Computed values

* CoNiSi4 [R-3m], ε_biax = +2% in the (10-10) plane: SCAN DOS near E_F (about ±0.4 eV) 0.196 states/eV per atom
* Na2Ga2Se3Te [P3m1], constrained to the In2Ga2Se3Te lattice: r2SCAN+D3(BJ) DOS near E_F (about ±0.4 eV) 0.585 states/eV per atom
* pyrite-type PtBi2 [Pa-3]: r2SCAN DOS near E_F (about ±0.4 eV) 0.328 states/eV per atom
* Pt5SSe5Te4 [P3m1]: PBE (remark: doubtful: the average over energy may be far from the value at the Fermi level itself, and can even change the other way) DOS near E_F (about ±0.4 eV) 0.316 states/eV per atom
* MoSn3S8 [R-3m], -3.6% biaxial strain in the (11-20) plane: PBE DOS near E_F (about ±0.4 eV) 0.366 states/eV per atom, spin polarisation in the vicinity of the Fermi level 40.98 %, largest local magnetic moment (spin contribution) 1.230 μ_B, energy difference ΔE with respect to the unstrained lattice 16.85 meV/atom, half-trace of the in-plane stress tensor (compression negative) -2.995 GPa
* Co3Sn2S2 [R-3m], spin-unpolarized: PBE DOS near E_F (about ±0.4 eV) 0.573 states/eV per atom
* Cu2CdSnO4 [P312], ε_biax = +2% in the (10-10) plane: LDA DOS near E_F (about ±0.4 eV) 0.193 states/eV per atom
* ZrV3O8 [C2/m], -3% axial strain in the [010] direction: PBEsol DOS near E_F (about ±0.4 eV) 0.505 states/eV per atom, spin polarisation in the vicinity of the Fermi level 81.66 %, largest local magnetic moment (spin contribution) 0.986 μ_B, energy difference ΔE with respect to the unstrained lattice 9.006 meV/atom, σ_uniaxial (tensile > 0) -9.629 GPa